additional H adatom on Al/Ni-terminated NiAl(110) already covered with 11.0 H per nm², 1.64 nm² cell; rev-vdW-DF2; minimum bond length from adsorbed-species hydrogen to surface nickel: 1.75 angstrom; minimum bond length from adsorbed-species hydrogen to surface aluminum: 1.84 angstrom